First-principles data

SnMo6S8 [R-3]
functional: DFT-r2SCAN
calculated bandgap energy: 0.00 eV
measured: band gap = 0 eV (Chevrel phase, rhombohedral, a metal, no gap)

RbPbNb3WO12 [R3m]
functional: G0W0 with spin-orbit coupling
calculated bandgap energy: 3.73 eV

rock-salt ThN [Fm-3m]
functional: DFT-r2SCAN
calculated bandgap energy: 0.00 eV

KReO4 [I41/a]
functional: r²SCAN+rVV10
calculated bandgap energy: 4.53 eV